Formula, Space group, System, Method, Remark, Electrical resistivity at 300 K [μΩ cm], observed
Ge5C, P3m1, -, DFT-PBEsol, doubtful, 66.2, -
Ti4CuAg, P4/mmm, -, DFT (r2SCAN), -, 41.0, -
Ta2PtAl3, P63/mmc, on the lattice of Ta2NiAl3, DFT-PBEsol, -, 13.1, -
BaSrSnGe, Amm2, -, DFT-PBEsol, -, 50.8, -
ScRuZn2, I4/mmm, -, DFT (r2SCAN), -, 15.3, -
AuCuAl, Ama2, -, DFT (r2SCAN), -, 7.0, -
HfRhP, P-62m, on the lattice of TaRhP, DFT-PBEsol, -, 113.8, -
Sr2ZnSi, Amm2, -, DFT-PBEsol, doubtful, 114.5, -
CaRh2GaSi, I4mm, -, DFT (r2SCAN), -, 15.1, -
RuCu3, P-6m2, -, DFT-PBEsol, -, 16.7, -
Co2CuSi2, P4/mbm, -, DFT-PBEsol, -, 13.5, -
Ta2Ti2VN5, P-6m2, -, DFT-PBEsol, -, 49.0, -
hcp Ag, P63/mmc, -, DFT (r2SCAN), -, 2.0, Ag (Fm-3m): resistivity 1.6 μΩ cm (300 K)
Mg2NiAu, Fm-3m, -, DFT-PBEsol, -, 6.8, -
Pd5CdSe, P4/mmm, -, DFT-PBEsol, -, 21.1, -
HfZrAuAg, P4mm, -, DFT (r2SCAN), -, 17.7, -
CaPd2Au4, I4/mmm, -, DFT (r2SCAN), -, 12.1, -
NbZrCN, Pmm2, -, DFT-PBEsol, -, 25.4, -
ordered Hf0.75Ti0.25C, Pm-3m, -, DFT (r2SCAN), -, 19.2, -
MgRhZn, Imma, on the lattice of MgAgZn, DFT-PBEsol, -, 23.9, -
TiTaAlC, P63mc, -, DFT (r2SCAN), -, 15.6, -
CaMgZn, I4mm, -, DFT-PBEsol, -, 15.4, -
TaPt2Ni, I4/mmm, -, DFT-PBEsol, -, 9.5, -
HfTaGa, Fmmm, -, DFT (r2SCAN), -, 27.7, -